Compound	Symmetry	Theory	Result
HgMn(SeCN)₄	I4̄	r²SCAN	absolute value of the spin moment μ_S at the Mn site (SOC included) 3.92 μB
Pd₈Au	I4/mmm	r²SCAN	absolute value of the spin moment μ_S at the Pd site (SOC included) 0.31 μB; total spin moment (SOC included) 2.43 μB per formula unit
Ra2Cu3O4Cl2	I4/mmm	r2SCAN+U	absolute value of the spin moment μ_S at the Cu site (SOC included) 0.62 μB; total spin moment (SOC included) 1.00 μB per formula unit
InGeIrO₆	P3̄1c	r²SCAN	absolute value of the spin moment μ_S at the Ir site (SOC included) 0.67 μB
K2RhTe3O12	R-3m	r²SCAN	absolute value of the spin moment μ_S at the Rh site (SOC included) 0.50 μB
CdIrAsO₆	P3̄1c	r²SCAN	absolute value of the spin moment μ_S at the Ir site (SOC included) 0.70 μB
Ti₂RhSn	P4/mmm	r²SCAN	absolute value of the spin moment μ_S at the Ti site (SOC included) 0.68 μB
GdBiO₂S	P3m1	r²SCAN	absolute value of the spin moment μ_S at the Gd site (SOC included) 6.84 μB
TiTaNbW	F4̄3m	r²SCAN	absolute value of the spin moment μ_S at the Ti site (SOC included) 0.69 μB
Hf₂FeCu	Fm3̄m	r²SCAN	absolute value of the spin moment μ_S at the Hf site (SOC included) 0.28 μB; absolute value of the spin moment μ_S at the Fe site (SOC included) 1.54 μB; total spin moment (SOC included) 0.35 μB per formula unit
Zr₃FeAu	Fmmm	r²SCAN	absolute value of the spin moment μ_S at the Fe site (SOC included) 0.35 μB
ReSbOF₉	P2₁/c	r2SCAN+rVV10	absolute value of the spin moment μ_S at the Re site (SOC included) 0.33 μB
YHf2Co9	R-3m	r²SCAN	absolute value of the spin moment μ_S at the Y site (SOC included) 0.21 μB; absolute value of the spin moment μ_S at the Hf site (SOC included) 0.35 μB; total spin moment (SOC included) 11.55 μB per formula unit
BaNiUS3	Cmcm	r²SCAN	absolute value of the spin moment μ_S at the Ni site (SOC included) 0.28 μB; absolute value of the spin moment μ_S at the U site (SOC included) 1.90 μB; total spin moment (SOC included) 1.90 μB per formula unit
TlHgCoCl₅	C2/c	r2SCAN+U+rVV10	absolute value of the spin moment μ_S at the Co site (SOC included) 2.58 μB
K2MnSnTe4	I-42m	r2SCAN+rVV10	absolute value of the spin moment μ_S at the Mn site (SOC included) 4.43 μB